Within r2SCAN + spin-orbit coupling, mobile holes (h⁺) in Ba₂InAlO₅ (P6₃/mmc) is found to have a S (600 K, doping 1e+18 cm⁻³) of 794 uV/K, a S (600 K, doping 1e+19 cm⁻³) of 596 uV/K, a S (600 K, doping 1e+20 cm⁻³) of 398 uV/K and a S (600 K, doping 1e+21 cm⁻³) of 198 uV/K. Within r2SCAN + spin-orbit coupling, negative charge carriers (e⁻) in C₁₂H₁₈BaN₈O₁₀ (C2) (remark: The electrons are so heavy that they may hop rather than move in bands, which the calculation assumes) is found to have a S (600 K, doping 1e+18 cm⁻³) of -765 uV/K, a S (600 K, doping 1e+19 cm⁻³) of -567 uV/K, a S (600 K, doping 1e+20 cm⁻³) of -368 uV/K and a S (600 K, doping 1e+21 cm⁻³) of -165 uV/K. Negative charge carriers (e⁻) in DyNiBi (F-43m) was studied in r2SCAN + spin-orbit coupling (remark: The undoped crystal's own electrons and holes change the coefficient by 10 μV/K or more up to 10¹⁸ per cm³ at 300 K, up to 10¹⁹ at 600 K and up to 10²⁰ at 900 K, and the second set's often at heavier doping and lower temperature too. Those values hang on the gap, and on giving electrons and holes the same relaxation time. In the DFT code and without spin-orbit coupling, HSE06 gives these bands a gap of 0.31 eV), where its S (600 K, doping 1e+18 cm⁻³) equals -15 uV/K, its S (600 K, doping 1e+19 cm⁻³) equals -174 uV/K, its S (600 K, doping 1e+20 cm⁻³) equals -281 uV/K and its S (600 K, doping 1e+21 cm⁻³) equals -108 uV/K. Within r2SCAN + spin-orbit coupling, mobile holes (h⁺) in rock-salt GeSe (Fm-3m) (remark: The undoped crystal's own electrons and holes change the coefficient by 10 μV/K or more up to 10¹⁸ per cm³ at 300 K, up to 10¹⁹ at 600 K and up to 10¹⁹ at 900 K, and the second set's often at heavier doping and lower temperature too. Those values hang on the gap, and on giving electrons and holes the same relaxation time. r2SCAN usually makes a gap too narrow. HSE06 gives these bands a gap of 0.14 eV) is found to have a S (600 K, doping 1e+18 cm⁻³) of 54 uV/K, a S (600 K, doping 1e+19 cm⁻³) of 116 uV/K and a S (600 K, doping 1e+20 cm⁻³) of 98 uV/K. Mobile holes (h⁺) in AgZnF₃ (R-3c) was studied in HSE06 + spin-orbit coupling (remark: The holes are so heavy that they may hop rather than move in bands, which the calculation assumes), where its S (600 K, doping 1e+18 cm⁻³) equals 925 uV/K, its S (600 K, doping 1e+19 cm⁻³) equals 727 uV/K, its S (600 K, doping 1e+20 cm⁻³) equals 528 uV/K and its S (600 K, doping 1e+21 cm⁻³) equals 329 uV/K. Within HSE06 + spin-orbit coupling, holes in Ba3P3N7 (P2/c) is found to have a S (600 K, doping 1e+18 cm⁻³) of 715 uV/K, a S (600 K, doping 1e+19 cm⁻³) of 517 uV/K, a S (600 K, doping 1e+20 cm⁻³) of 319 uV/K and a S (600 K, doping 1e+21 cm⁻³) of 124 uV/K. Negative charge carriers (e⁻) in Ag₂HgGeS₄ (I-42m) was studied in r2SCAN + spin-orbit coupling (remark: The undoped crystal's own electrons and holes change the coefficient by 10 μV/K or more up to 10¹⁸ per cm³ at 900 K, and the second set's often at heavier doping and lower temperature too. Those values hang on the gap, and on giving electrons and holes the same relaxation time. r2SCAN usually makes a gap too narrow. HSE06 gives these bands a gap of 1.22 eV), where its S (600 K, doping 1e+18 cm⁻³) equals -317 uV/K, its S (600 K, doping 1e+19 cm⁻³) equals -150 uV/K and its S (600 K, doping 1e+20 cm⁻³) equals -53 uV/K. Mobile holes (h⁺) in alpha-V₂O₅ was studied in HSE06 + spin-orbit coupling, where its S (600 K, doping 1e+18 cm⁻³) equals 785 uV/K, its S (600 K, doping 1e+19 cm⁻³) equals 587 uV/K, its S (600 K, doping 1e+20 cm⁻³) equals 389 uV/K and its S (600 K, doping 1e+21 cm⁻³) equals 200 uV/K. Electrons in SrBiO3 (P21/c) was studied in r2SCAN + spin-orbit coupling (remark: The undoped crystal's own electrons and holes change the coefficient by 10 μV/K or more up to 10¹⁸ per cm³ at 600 K and up to 10¹⁹ at 900 K, and the second set's often at heavier doping and lower temperature too. Those values hang on the gap, and on giving electrons and holes the same relaxation time. r2SCAN usually makes a gap too narrow. HSE06 gives these bands a gap of 1.06 eV), where its S (600 K, doping 1e+18 cm⁻³) equals -459 uV/K, its S (600 K, doping 1e+19 cm⁻³) equals -306 uV/K, its S (600 K, doping 1e+20 cm⁻³) equals -154 uV/K and its S (600 K, doping 1e+21 cm⁻³) equals -69 uV/K. Negative charge carriers (e⁻) in NASICON-type KSn₂(PO₄)₃ was studied in HSE06 + spin-orbit coupling, where its S (600 K, doping 1e+18 cm⁻³) equals -501 uV/K, its S (600 K, doping 1e+19 cm⁻³) equals -305 uV/K and its S (600 K, doping 1e+20 cm⁻³) equals -130 uV/K. Within r2SCAN+U + spin-orbit coupling, mobile holes (h⁺) in Li₂NiO₃ (C2/m) is found to have a S (600 K, doping 1e+18 cm⁻³) of 783 uV/K, a S (600 K, doping 1e+19 cm⁻³) of 585 uV/K, a S (600 K, doping 1e+20 cm⁻³) of 388 uV/K and a S (600 K, doping 1e+21 cm⁻³) of 203 uV/K. Electrons in LaY2In3Te6 (C2/m) was studied in HSE06 + spin-orbit coupling, where its S (600 K, doping 1e+18 cm⁻³) equals 28 uV/K, its S (600 K, doping 1e+19 cm⁻³) equals -354 uV/K, its S (600 K, doping 1e+20 cm⁻³) equals -260 uV/K and its S (600 K, doping 1e+21 cm⁻³) equals -91 uV/K. Negative charge carriers (e⁻) in ordered Cd₀.₈Zn₀.₂O (I4) was studied in r2SCAN + spin-orbit coupling (remark: The undoped crystal's own electrons and holes change the coefficient by 10 μV/K or more up to 10¹⁸ per cm³ at 300 K, up to 10¹⁹ at 600 K and up to 10¹⁹ at 900 K, and the second set's often at heavier doping and lower temperature too. Those values hang on the gap, and on giving electrons and holes the same relaxation time. r2SCAN usually makes a gap too narrow. HSE06 gives these bands a gap of 1.05 eV), where its S (600 K, doping 1e+18 cm⁻³) equals -98 uV/K, its S (600 K, doping 1e+19 cm⁻³) equals -122 uV/K and its S (600 K, doping 1e+20 cm⁻³) equals -50 uV/K. Within r2SCAN + spin-orbit coupling, holes in Ag2InGaTe2Se2 (C2) (remark: The undoped crystal's own electrons and holes change the coefficient by 10 μV/K or more up to 10¹⁸ per cm³ at 600 K and up to 10¹⁹ at 900 K, and the second set's often at heavier doping and lower temperature too. Those values, of which some even have their sign reversed, hang on the gap, and on giving electrons and holes the same relaxation time. r2SCAN usually makes a gap too narrow. HSE06 gives these bands a gap of 0.99 eV) is found to have a S (600 K, doping 1e+18 cm⁻³) of 564 uV/K, a S (600 K, doping 1e+19 cm⁻³) of 395 uV/K, a S (600 K, doping 1e+20 cm⁻³) of 214 uV/K and a S (600 K, doping 1e+21 cm⁻³) of 85 uV/K. Negative charge carriers (e⁻) in SrLaAsTe (R3m) was studied in HSE06 + spin-orbit coupling, where its S (600 K, doping 1e+18 cm⁻³) equals -576 uV/K, its S (600 K, doping 1e+19 cm⁻³) equals -378 uV/K, its S (600 K, doping 1e+20 cm⁻³) equals -190 uV/K and its S (600 K, doping 1e+21 cm⁻³) equals -57 uV/K. Within HSE06 + spin-orbit coupling, negative charge carriers (e⁻) in AgMgF₃ (R-3c) is found to have a S (600 K, doping 1e+18 cm⁻³) of -492 uV/K, a S (600 K, doping 1e+19 cm⁻³) of -296 uV/K and a S (600 K, doping 1e+20 cm⁻³) of -123 uV/K. Within r2SCAN + spin-orbit coupling, negative charge carriers (e⁻) in SeS (C2) is found to have a S (600 K, doping 1e+18 cm⁻³) of -700 uV/K, a S (600 K, doping 1e+19 cm⁻³) of -502 uV/K, a S (600 K, doping 1e+20 cm⁻³) of -308 uV/K and a S (600 K, doping 1e+21 cm⁻³) of -135 uV/K. Negative charge carriers (e⁻) in AgInS₂ (Pna2₁) was studied in r2SCAN + spin-orbit coupling, where its S (600 K, doping 1e+18 cm⁻³) equals -340 uV/K, its S (600 K, doping 1e+19 cm⁻³) equals -160 uV/K and its S (600 K, doping 1e+20 cm⁻³) equals -52 uV/K. Within r2SCAN + spin-orbit coupling, holes in Ag2ZnSiO4 (I-4) (remark: The undoped crystal's own electrons and holes change the coefficient by 10 μV/K or more up to 10¹⁸ per cm³ at 600 K and up to 10¹⁹ at 900 K, and the second set's often at heavier doping and lower temperature too. Those values, of which some even have their sign reversed, hang on the gap, and on giving electrons and holes the same relaxation time. r2SCAN usually makes a gap too narrow. HSE06 gives these bands a gap of 2.06 eV) is found to have a S (600 K, doping 1e+18 cm⁻³) of 789 uV/K, a S (600 K, doping 1e+19 cm⁻³) of 640 uV/K, a S (600 K, doping 1e+20 cm⁻³) of 442 uV/K and a S (600 K, doping 1e+21 cm⁻³) of 245 uV/K. Mobile holes (h⁺) in CoAsS (P2₁3) was studied in r2SCAN + spin-orbit coupling (remark: The undoped crystal's own electrons and holes change the coefficient by 10 μV/K or more up to 10¹⁸ per cm³ at 900 K, and the second set's often at heavier doping and lower temperature too. Those values hang on the gap, and on giving electrons and holes the same relaxation time. r2SCAN usually makes a gap too narrow. HSE06 gives these bands a gap of 1.72 eV), where its S (600 K, doping 1e+18 cm⁻³) equals 711 uV/K, its S (600 K, doping 1e+19 cm⁻³) equals 513 uV/K, its S (600 K, doping 1e+20 cm⁻³) equals 318 uV/K and its S (600 K, doping 1e+21 cm⁻³) equals 141 uV/K. Negative charge carriers (e⁻) in Cu₂ZnSiSe₄ (I-42m) was studied in r2SCAN + spin-orbit coupling (remark: The undoped crystal's own electrons and holes change the coefficient by 10 μV/K or more up to 10¹⁸ per cm³ at 900 K, and the second set's often at heavier doping and lower temperature too. Those values hang on the gap, and on giving electrons and holes the same relaxation time. r2SCAN usually makes a gap too narrow. HSE06 gives these bands a gap of 1.50 eV), where its S (600 K, doping 1e+18 cm⁻³) equals -332 uV/K, its S (600 K, doping 1e+19 cm⁻³) equals -158 uV/K and its S (600 K, doping 1e+20 cm⁻³) equals -90 uV/K. Negative charge carriers (e⁻) in LaY₃O₆ (Ia-3) was studied in r2SCAN + spin-orbit coupling, where its S (600 K, doping 1e+18 cm⁻³) equals -585 uV/K, its S (600 K, doping 1e+19 cm⁻³) equals -390 uV/K, its S (600 K, doping 1e+20 cm⁻³) equals -220 uV/K and its S (600 K, doping 1e+21 cm⁻³) equals -105 uV/K. Holes in Ge2OF5 (C2/m) was studied in HSE06 + spin-orbit coupling, where its S (600 K, doping 1e+18 cm⁻³) equals 767 uV/K, its S (600 K, doping 1e+19 cm⁻³) equals 568 uV/K, its S (600 K, doping 1e+20 cm⁻³) equals 370 uV/K and its S (600 K, doping 1e+21 cm⁻³) equals 169 uV/K. Mobile holes (h⁺) in Th₃P₄ (I-43d) was studied in HSE06 + spin-orbit coupling, where its S (600 K, doping 1e+18 cm⁻³) equals 412 uV/K, its S (600 K, doping 1e+19 cm⁻³) equals 480 uV/K, its S (600 K, doping 1e+20 cm⁻³) equals 291 uV/K and its S (600 K, doping 1e+21 cm⁻³) equals 128 uV/K. Within r2SCAN + spin-orbit coupling, mobile holes (h⁺) in ordered Sn₀.₂Ge₀.₈Te₀.₈Se₀.₂ (R3m) (remark: The undoped crystal's own electrons and holes change the coefficient by 10 μV/K or more up to 10¹⁸ per cm³ at 600 K and up to 10¹⁹ at 900 K, and the second set's often at heavier doping and lower temperature too. Those values hang on the gap, and on giving electrons and holes the same relaxation time. r2SCAN usually makes a gap too narrow. HSE06 gives these bands a gap of 0.61 eV) is found to have a S (600 K, doping 1e+18 cm⁻³) of 363 uV/K, a S (600 K, doping 1e+19 cm⁻³) of 379 uV/K, a S (600 K, doping 1e+20 cm⁻³) of 196 uV/K and a S (600 K, doping 1e+21 cm⁻³) of 60 uV/K. Negative charge carriers (e⁻) in ordered BeGeAs₁.₅P₀.₅ (C2) was studied in HSE06 + spin-orbit coupling, where its S (600 K, doping 1e+18 cm⁻³) equals -533 uV/K, its S (600 K, doping 1e+19 cm⁻³) equals -339 uV/K, its S (600 K, doping 1e+20 cm⁻³) equals -168 uV/K and its S (600 K, doping 1e+21 cm⁻³) equals -79 uV/K. Within HSE06 + spin-orbit coupling, mobile holes (h⁺) in BaLaAuSeS₂ (Cmcm) is found to have a S (600 K, doping 1e+18 cm⁻³) of 639 uV/K, a S (600 K, doping 1e+19 cm⁻³) of 442 uV/K, a S (600 K, doping 1e+20 cm⁻³) of 257 uV/K and a S (600 K, doping 1e+21 cm⁻³) of 100 uV/K. Negative charge carriers (e⁻) in C₆H₃CsN₂O₆ (P-1) was studied in HSE06 + spin-orbit coupling, where its S (600 K, doping 1e+18 cm⁻³) equals -712 uV/K, its S (600 K, doping 1e+19 cm⁻³) equals -513 uV/K, its S (600 K, doping 1e+20 cm⁻³) equals -314 uV/K and its S (600 K, doping 1e+21 cm⁻³) equals -109 uV/K. Within r2SCAN + spin-orbit coupling, electrons in BaPd(PO4)2 (C2/m) (remark: The undoped crystal's own electrons and holes change the coefficient by 10 μV/K or more up to 10¹⁸ per cm³ at 900 K, and the second set's often at heavier doping and lower temperature too. Those values hang on the gap, and on giving electrons and holes the same relaxation time. r2SCAN usually makes a gap too narrow. HSE06 gives these bands a gap of 2.62 eV) is found to have a S (600 K, doping 1e+18 cm⁻³) of -756 uV/K, a S (600 K, doping 1e+19 cm⁻³) of -557 uV/K, a S (600 K, doping 1e+20 cm⁻³) of -359 uV/K and a S (600 K, doping 1e+21 cm⁻³) of -165 uV/K. Within r2SCAN + spin-orbit coupling, negative charge carriers (e⁻) in AuPS₄ (P-1) (remark: The undoped crystal's own electrons and holes change the coefficient by 10 μV/K or more up to 10¹⁸ per cm³ at 900 K, and the second set's often at heavier doping and lower temperature too. Those values hang on the gap, and on giving electrons and holes the same relaxation time. r2SCAN usually makes a gap too narrow. HSE06 gives these bands a gap of 1.90 eV) is found to have a S (600 K, doping 1e+18 cm⁻³) of -645 uV/K, a S (600 K, doping 1e+19 cm⁻³) of -448 uV/K, a S (600 K, doping 1e+20 cm⁻³) of -257 uV/K and a S (600 K, doping 1e+21 cm⁻³) of -103 uV/K. Mobile holes (h⁺) in B1 RbBr was studied in r2SCAN + spin-orbit coupling, where its S (600 K, doping 1e+18 cm⁻³) equals 785 uV/K, its S (600 K, doping 1e+19 cm⁻³) equals 586 uV/K, its S (600 K, doping 1e+20 cm⁻³) equals 389 uV/K and its S (600 K, doping 1e+21 cm⁻³) equals 203 uV/K. Holes in Ba3Tb2O5Cl2 (I4/mmm) was studied in HSE06 hybrid DFT, where its S (600 K, doping 1e+18 cm⁻³) equals 748 uV/K, its S (600 K, doping 1e+19 cm⁻³) equals 550 uV/K, its S (600 K, doping 1e+20 cm⁻³) equals 353 uV/K and its S (600 K, doping 1e+21 cm⁻³) equals 170 uV/K.